{"compound": "triclinic C10H12N2O3S", "space_group": "P-1", "method": "r2SCAN+SOC", "VB spin splitting [meV]": 0.00, "spin-splitting parameter α of the valence band [eV Å]": 0.00, "conduction band spin-splitting energy [meV]": 0.00, "CB spin-splitting coefficient α [eV Å]": 0.00}
{"compound": "RbNa2VO4", "space_group": "I-42m", "method": "r2SCAN+SOC", "VB spin splitting [meV]": 0.00, "conduction band spin-splitting energy [meV]": 0.00}
{"compound": "tetragonal Ba4SrBr10", "space_group": "I4/m", "method": "r2SCAN+SOC", "VB spin splitting [meV]": 0.00, "spin-splitting parameter α of the valence band [eV Å]": 0.00, "conduction band spin-splitting energy [meV]": 0.00, "CB spin-splitting coefficient α [eV Å]": 0.00}
{"compound": "orthorhombic Na2BeTe2", "space_group": "Ibam", "method": "r2SCAN+SOC", "VB spin splitting [meV]": 0.00, "spin-splitting parameter α of the valence band [eV Å]": 0.00, "conduction band spin-splitting energy [meV]": 0.00, "CB spin-splitting coefficient α [eV Å]": 0.00}
{"compound": "La3YO6", "space_group": "R-3", "method": "r2SCAN+SOC", "VB spin splitting [meV]": 0.00, "spin-splitting parameter α of the valence band [eV Å]": 0.00, "conduction band spin-splitting energy [meV]": 0.00, "CB spin-splitting coefficient α [eV Å]": 0.00}
{"compound": "high-pressure orthorhombic tungsten dioxide", "method": "r2SCAN+SOC", "VB spin splitting [meV]": 0.00, "spin-splitting parameter α of the valence band [eV Å]": 0.00, "conduction band spin-splitting energy [meV]": 0.00, "CB spin-splitting coefficient α [eV Å]": 0.00}
{"compound": "monoclinic Sr2V(PO4)3", "space_group": "C2/c", "method": "r2SCAN+SOC", "VB spin splitting [meV]": 0.00, "spin-splitting parameter α of the valence band [eV Å]": 0.00, "conduction band spin-splitting energy [meV]": 0.00, "CB spin-splitting coefficient α [eV Å]": 0.00}
{"compound": "trigonal WMoTe2Se2", "space_group": "P-3m1", "method": "r2SCAN+SOC", "VB spin splitting [meV]": 0.00, "spin-splitting parameter α of the valence band [eV Å]": 0.00, "conduction band spin-splitting energy [meV]": 0.00, "CB spin-splitting coefficient α [eV Å]": 0.00}
{"compound": "Rb2Li2ThTe4", "space_group": "C2/m", "method": "r2SCAN+SOC", "VB spin splitting [meV]": 0.00, "spin-splitting parameter α of the valence band [eV Å]": 0.00, "conduction band spin-splitting energy [meV]": 0.00, "CB spin-splitting coefficient α [eV Å]": 0.00}
{"compound": "hexagonal Sr2(NO3)(OH)3", "space_group": "P-62m", "method": "r2SCAN+SOC", "VB spin splitting [meV]": 0.00, "conduction band spin-splitting energy [meV]": 0.00}
{"compound": "Rb3K4NaBr8", "space_group": "R-3m", "method": "r2SCAN+SOC", "VB spin splitting [meV]": 0.00, "spin-splitting parameter α of the valence band [eV Å]": 0.00, "conduction band spin-splitting energy [meV]": 0.00, "CB spin-splitting coefficient α [eV Å]": 0.00}
{"compound": "Fr2RbZrOF5", "space_group": "I4mm", "method": "r2SCAN+SOC", "VB spin splitting [meV]": 4, "spin-splitting parameter α of the valence band [eV Å]": 0.07, "conduction band spin-splitting energy [meV]": 0.00}
{"compound": "rhombohedral SnAs2Se4", "space_group": "R-3m", "method": "r2SCAN+SOC", "VB spin splitting [meV]": 0.00, "spin-splitting parameter α of the valence band [eV Å]": 0.00, "conduction band spin-splitting energy [meV]": 0.00, "CB spin-splitting coefficient α [eV Å]": 0.00}
{"compound": "monoclinic BaCr2O7 (barium dichromate)", "space_group": "C2/c", "method": "r2SCAN+SOC", "VB spin splitting [meV]": 0.00, "spin-splitting parameter α of the valence band [eV Å]": 0.00, "conduction band spin-splitting energy [meV]": 0.00, "CB spin-splitting coefficient α [eV Å]": 0.00}
{"compound": "triclinic C11H11CdN3O8", "space_group": "P-1", "method": "r2SCAN+SOC", "VB spin splitting [meV]": 0.00, "spin-splitting parameter α of the valence band [eV Å]": 0.00, "conduction band spin-splitting energy [meV]": 0.00, "CB spin-splitting coefficient α [eV Å]": 0.00}
{"compound": "monoclinic K3NaAu2As2", "space_group": "Pm", "method": "r2SCAN+SOC", "VB spin splitting [meV]": 0.00, "conduction band spin-splitting energy [meV]": 10, "CB spin-splitting coefficient α [eV Å]": 0.57}